Computed values

According to r2SCAN+rVV10, GdIn$_{17}$As$_{6}$Se$_{36}$ (P1) has a density ρ of 5.47 g/cc and an energy relative to competing phases of 44 meV/atom.
According to r2SCAN+rVV10, the (311) surface of pyrochlore Pb2Ta2O7 (Fd-3m) has a surface formation energy of 0.96 J m⁻².
At the r2SCAN+rVV10 level, LiSn2Te3 (P-3m1) shows a cell volume per atom of 28.7 Å3/atom.
At the DFT-r2SCAN level, LiNi$_{8}$Si$_{8}$Te$_{8}$ (R$\bar{3}$m) shows a cell volume per atom of 18.5 Å3/atom.
According to r2SCAN+U, KCa$_{6}$O$_{6}$(O$_{2}$) (P4/nmm) has an enthalpy of formation of -2.78 eV per atom.
At the DFT-r2SCAN level, Ru$_{5}$Rh$_{7}$ (R$\bar{3}$m) shows a cell volume per atom of 13.6 Å3/atom.
At the DFT-r2SCAN level, Sr5In (Pnma) shows a density ρ of 3.09 g/cc, an energy relative to competing phases of 19 meV/atom, a crystal binding energy relative to isolated atoms of 2.11 eV per atom and a density of states at the Fermi level of 0.57 per eV per atom.
According to DFT-r2SCAN, Sn3SiO5 (Cc) has a calculated E$_{gap}$ of 1.62 eV.
According to DFT-r2SCAN, Mo$_{7}$TeO$_{24}$ (P1) has an elastic shear modulus of 54 GPa and a Young's modulus of elasticity of 119 GPa.
According to DFT-r2SCAN, LiLa$_{3}$Mg$_{2}$Ag$_{3}$As$_{6}$ (R3) has a magnetization M of 0.00 μB per atom.
At the DFT-r2SCAN level, the (100) surface of In18WN20 (P21/m) shows a surface formation energy of 1.25 J m⁻².
According to SCAN, TiIrO$_{4}$ (Cmmm) has a cell volume per atom of 10.5 Å3/atom.